Calculations on the point defect Sb_{S} (site 2 of 2) in Zr3S2Se4 [R3, #146] (site fraction 1/8) with rev-vdW-DF2 (remark: doubtful: it includes the strain energy of another functional's geometry) yield an energy of substitution of 2.95 eV.
Calculations on the point defect Cd_{Na} in NaZnH3 [Pm-3m, #221] (site fraction 1/8) with DFT-PBEsol yield an energy of substitution of 2.72 eV.
Calculations on the point defect Si_{As} in ordered NiZnSb0.5As0.5 [P4mm, #99] (site fraction 1/4) with DFT-r2SCAN (remark: doubtful: it includes the strain energy of another functional's geometry) yield an energy of substitution of -0.21 eV.
Calculations on Ba substituting for Y (site 1 of 2) in Y2Sc2AlN5 [R3m] (1 in 6) with DFT-PBEsol (remark: doubtful) yield an energy of substitution of 3.98 eV.
With DFT (LDA), we obtain for the point defect Sb_{Ge} in GeSi2O6 [C2, #5] (site fraction 1/4) (remark: doubtful) an energy of substitution of 2.80 eV.
Calculations on O substituting for N (site 1 of 3) in B2NP [Cm] (1 in 8) with DFT-PBE yield an energy of substitution of -1.12 eV.
With DFT-r2SCAN, we obtain for S substituting for As (site 2 of 5) in GaAl4As5 [R3m] (1 in 15) (remark: doubtful: it includes the strain energy of another functional's geometry) an energy of substitution of 0.54 eV.
Calculations on the point defect Sb_{Mo} (site 2 of 2) in MoAs (molybdenum monoarsenide) [P6_3/mmc, #194] (site fraction 1/16) with DFT-r2SCAN (remark: doubtful) yield an energy of substitution of 3.85 eV.
With DFT-r2SCAN, we obtain for the point defect C_{As} (site 2 of 2) in ordered NbAs0.75P0.25 [C2, #5] (site fraction 1/12) (remark: doubtful) an energy of substitution of 2.12 eV.
Calculations on the point defect O_{P} in GaP (gallium monophosphide) [P3m1, #156] (site fraction 1/18) with DFT-PBE (remark: doubtful) yield an energy of substitution of -0.60 eV.
With DFT-r2SCAN, we obtain for the point defect C_{N} in YN (yttrium(III) nitride) [P6_3/mmc, #194] (site fraction 1/24) an energy of substitution of 4.14 eV.
With optB88-vdW, we obtain for the point defect Sb_{Se} (site 4 of 4) in Sn3S2Se4 [P3m1, #156] (site fraction 1/16) (remark: doubtful: it includes the strain energy of another functional's geometry) an energy of substitution of 1.15 eV.
Calculations on the point defect Al_{Mn} in MnTe (manganese monotelluride) [P6_3/mmc, #194] (site fraction 1/18) with DFT-PBEsol yield an energy of substitution of 0.07 eV.
Calculations on the point defect Ga_{Cd} in a sheet of CdBr2 (cadmium dibromide) (site fraction 1/12) with PET-OMat-S (machine-learned potential) yield an energy of substitution of 1.13 eV.
Calculations on the point defect As_{Bi} (site 1 of 2) in ordered BiSbSe0.5Te2.5 [Cm, #8] (site fraction 1/6) with DFT (LDA) (remark: doubtful: it includes the strain energy of another functional's geometry) yield an energy of substitution of 0.54 eV.
With SevenNet-0 (machine-learned potential), we obtain for the point defect F_{O} (site 3 of 5) in In2GeSiO7 [Cm, #8] (site fraction 1/21) an energy of substitution of -0.42 eV.